First-principles data

A 2D form of VNi2Te3 [P21/m] (thickness of 2 layers) was studied in HSE06+D3(BJ), where its density of states within about 0.2 eV of the Fermi energy equals 0.299 states/eV per atom.
The (100) surface of Co2Pt2Ni7 [C2/m] (11.4 Å film) was studied in HSE06, where its density of states within about 0.2 eV of the Fermi energy equals 0.218 states/eV per atom, its spin polarization ratio near the Fermi energy equals 3.80 % and its largest local spin magnetic moment μ_spin equals 2.320 μB.